At the binary-encounter-Bethe (BEB) theory on G0W0 levels//ωB97X-D3(BJ) level, gaseous IrCp(C2H4)2 (name: (cyclopentadienyl)bis(ethylene)iridium) (remark: not checked against measurements) shows a maximum total electron ionization cross section σ$_{max}$ of 32.4 Å² and an E(σ$_{max}$) for electron-impact ionization of 69 eV.